Calculated properties

1. Ti5Ta3C4 in R3m: TM (remark: doubtful: the average over energy may be far from the value at the Fermi level itself, and can even change the other way) electronic DOS in a window of about ±0.4 eV centered on the Fermi energy 0.645 states/eV per atom
2. Y7Pt2Se2 in Imm2, no. 44: MACE-MPA-0 (machine-learned potential) formation energy per atom -1.15 eV/atom
3. Ir3Ni, thin (100)-oriented layer, thickness: approx. 8 Å: r²SCAN calculated energy gap 0.00 eV
4. In3GaPAs3 in P3m1, no. 156: r²SCAN V/N 26.4 Å3/atom
5. MgNiIn5 in P4/mmm, neutral Ni vacancy, 28-atom cell: HSE06 electronic DOS in a window of about ±0.4 eV centered on the Fermi energy 0.357 states/eV per atom
6. V2MoNi in P4/mmm, no. 123: r²SCAN cell length a 4.112 Å, cell parameter along the c axis 3.101 Å, density ρ 8.125 g/cm³, mean nearest-neighbor separation 2.575 Å, mean interatomic distance between molybdenum and its 14 nearest neighbouring atoms 2.745 Å
7. WMo5N6 in R32, no. 155, Sb at the Mo position (Sb_Mo) (site 1 of 3), 1-in-20 replacement: HSE06 substitution energy E_sub 3.71 eV
8. Sb4STe5 in Cm, sheet, 3 layers: r²SCAN+D4 (remark: doubtful) conduction band minimum below the vacuum level 4.18 eV
9. NaO in P63/mmc, N substituting for O, 1 in 16: BLYP+D3(BJ) (remark: doubtful: it includes the strain energy of another functional's geometry) substitution energy E_sub 3.29 eV
10. YWN3 in R3c, no. 161, neutral W on the Y site (W_Y), 40-site supercell: HSE06 calculated largest gap near EF 1.403 eV, calculated HOMO-LUMO gap 0.000 eV
11. LaYZnAl in F-43m, no. 216, neutral La monovacancy (V_La), 32-site supercell: sX-LDA electronic DOS in a window of about ±0.4 eV centered on the Fermi energy 0.713 states/eV per atom
12. chalcopyrite AgInTe2: HISS calculated largest gap near EF 1.261 eV, calculated HOMO-LUMO gap 1.261 eV; vs lab value: band gap 0.99 eV (300 K, indirect, absorption)
13. PdTe4 in Pmna, P substituting for Te (4-fold site), 1 in 32: rVV10 substitution energy E_sub 0.51 eV
14. CuSnSbSe3 in P21/m, neutral Sn interstitial, 24-atom cell, from the pure elements: r²SCAN+SOC (remark: doubtful: it includes the strain energy of another functional's geometry) defect formation enthalpy ΔHf 1.12 eV
15. La3CuN3 in P4/mmm, no. 123, neutral La monovacancy (V_La) (6-fold site), 28-atom host supercell, chemical potentials taken from the elemental phases: r²SCAN defect formation enthalpy ΔHf 4.95 eV
16. Ti3Ga5 in Pmmm, no. 47: HSE06 electronic DOS in a window of about ±0.4 eV centered on the Fermi energy 0.362 states/eV per atom
17. BaSrPt in P3m1, no. 156: PBEsol (remark: doubtful) average Fermi velocity 3.738 10⁵ m/s
18. Cs2InBr5 in I4mm, no. 107: HSE06 bulk modulus K 8 GPa
19. Sc5In2AlN8 in C222, no. 21, neutral Al on the In site (Al_In), 48-site supercell: HSE06 calculated largest gap near EF 2.149 eV, calculated HOMO-LUMO gap 2.149 eV
20. Sc2MoMn in P4mm, no. 99: HISS electronic DOS in a window of about ±0.2 eV centered on the Fermi energy 0.424 states/eV per atom, average Fermi velocity 3.181 10⁵ m/s
21. MgRuNiGa(110) surface in F-43m, no. 216, 4.2 Å thick film: HSE06 (remark: doubtful: it includes the strain energy of another functional's geometry) surface energy per unit area 1.60 J/m2
22. SrCu2Se2 in P-3m1: r²SCAN formation energy per atom -0.98 eV/atom
23. AuAg4, thin (10-11)-oriented layer, around 10 Å thick, {733} surface in the parent cubic setting: WC electron work function 4.36 eV
24. CaBi(10-10) surface in P6_3/mmc, no. 194, 8.4 Å thick film: SG4 (remark: doubtful) electron work function 2.76 eV
25. CsKLiSb in P21/m: PBEsol+D3 effective mass of electrons 0.16 m₀
26. MoVS3Se, nanosheet: PBEsol (remark: doubtful) electron work function 5.90 eV
27. HfTi2VSe8, nanosheet: N12 electron work function 5.20 eV
28. ZrTiPd in I4mm, no. 107, Hf at the Ti position (Hf_Ti), 1-in-9 replacement: WC (remark: doubtful: it includes the strain energy of another functional's geometry) substitution energy E_sub -0.08 eV
29. hcp Ba(10-10) surface, 3.8 Å thick film: HSE06 calculated energy gap 0.00 eV; vs lab value: bulk Ba (phase not stated): band gap 0 eV (metallic, no gap)
30. SnGe4 in Imma, Sb substituting for Sn, 1 in 6: v2-sregTM electronic DOS in a window of about ±0.4 eV centered on the Fermi energy 0.215 states/eV per atom
31. MnNiSe2O8 in P-3m1, no. 164, neutral Se monovacancy (V_Se), 36-site supercell: PBEsol (remark: not the ground state; doubtful) net μ_spin per cell 15 Bohr magnetons
32. Ta2NbSi2 in P4/mbm, no. 127: WC (remark: doubtful: it includes the strain energy of another functional's geometry) formation energy per atom -0.61 eV/atom